Simulation summary

Formula, Space group, System, Theory, Remark, Result
orthorhombic CuScB, Cmcm, "neutral missing Cu atom, periodic cell with 30 atoms", DFT (r2SCAN), -, density of states within about 0.4 eV of the Fermi energy 0.366 states/eV per atom
Rb2NaTiF6, Fm-3m, "S substituting for F, 1 in 24", hybrid DFT (HSE06), -, total magnetization of the cell 3 μB; maximum spin magnetic moment on a single atom 0.905 μB
Ag3Sn, -, "(100) film, about 9 Å thick ({11-20} on the underlying hexagonal axes)", N12, -, workfunction 3.93 eV
triclinic HgCu₂Br₃I, P1, "Se-for-I substitution, 1/5 substitution", DFT (r2SCAN), -, lattice constant a 5.977 Å; lattice constant b 5.913 Å; lattice constant c 6.972 Å; mean distance between the dopant and its 3 nearest neighbours 2.369 Å; lattice volume change on a per-atom basis -1.771 %
Ni3Ti-type Pt₃Ti, -, -, DFT-PBEsol, -, theoretical band-gap energy 0.00 eV
cubic CoMoTiHf, F-43m, "(110) surface plane, 8.8-Å-thick slab", MS-B86bl, -, theoretical band-gap energy 0.00 eV
rhombohedral Ti₈C₅, R-3m, "S-for-C substitution (site 3 of 3), 1/10 substitution", DFT (r2SCAN), -, lattice constant a 6.182 Å; lattice constant c 14.92 Å; mean distance between the dopant and its 6 nearest neighbours 2.277 Å; lattice volume change on a per-atom basis 2.629 %
tetragonal Ga₅Fe, I4/mcm, -, PBEsol+SOC, -, density of states within about 0.4 eV of the Fermi energy 0.601 states/eV per atom; maximum spin magnetic moment on a single atom 0.626 μB; maximum absolute local orbital moment 0.057 μB
2H-strontium nickelate, -, -, PBEsol+DMFT, -, largest long-lived d-shell local moment in the paramagnetic state 0.043 μB; maximum short-time (τ = 0) d-shell moment 1.180 μB
Mg6CuZn, I4/mmm, "(100) surface, 11.0 Å film", HISS, doubtful, density of states within about 0.2 eV of the Fermi energy 0.363 states/eV per atom
hexagonal AuSrAs, P-6m2, "(11-20) surface plane, 4.4-Å-thick slab", MS-B86bl, doubtful: it includes the strain energy of another functional's geometry, E_surf 0.72 J/m2
Pt3Al, Pm-3m, "Ga substituting for Al, 1 in 8", r2SCAN+SOC, doubtful: it includes the strain energy of another functional's geometry, energy of substitution 1.04 eV
Pt11Al5, P2/m, "Zn substituting for Pt (site 1 of 7), 1 in 22", r2SCAN+SOC, -, density of states within about 0.4 eV of the Fermi energy 0.243 states/eV per atom
tetragonal ordered Mg₀.₅Zn₁.₅LaIn₂, P-4m2, -, HISS, -, density of states within about 0.4 eV of the Fermi energy 0.271 states/eV per atom
La5Si3O, P63/mcm, "F substituting for O, 1 in 4", mBEEF, doubtful: it includes the strain energy of another functional's geometry, energy of substitution 0.26 eV
cubic Ga₃Y, Pm-3m, -, DFT (r2SCAN), -, density of states within about 0.2 eV of the Fermi energy 0.384 states/eV per atom; mean magnitude of the group velocity on the Fermi surface 8.062 10⁵ m/s
tetragonal Y₂SrF₈, P4/mmm, -, DFT-PBEsol, -, theoretical maximum bandgap in the neighbourhood of the Fermi energy 6.858 eV; theoretical energy gap between occupied and unoccupied states 6.858 eV
monoclinic Ta₃CaO₈, Cm, -, DFT-PBEsol, -, theoretical band-gap energy 0.00 eV
LaYPt2, Amm2, "Zr substituting for La, 1 in 6", DFT (r2SCAN), -, energy of substitution 0.44 eV
hexagonal Ga₃RhY₂, P6₃/mmc, "(10-10) surface plane, 14.2-Å-thick slab", DFT (r2SCAN), -, E_surf 1.13 J/m2
tetragonal PdNb₂, I4/mcm, -, DFT (LDA), -, theoretical band-gap energy 0.00 eV
tetragonal Fe₂EuSi₂, I4/mmm, "(101) surface plane, 3.6-Å-thick slab", DFT (r2SCAN), -, workfunction 4.86 eV
stannite-type HgCu₂SiTe₄, -, "(100) surface plane, 9.1-Å-thick slab", hybrid DFT (HSE06), -, theoretical band-gap energy 0.46 eV
tetragonal Y₂La₂O, P4/mmm, "Gd-for-Y substitution (14-fold site), 1/12 substitution", DFT (r2SCAN), -, spin polarization near EF -1.80 %; total magnetization of the cell 7.644 μB; maximum spin magnetic moment on a single atom 7.139 μB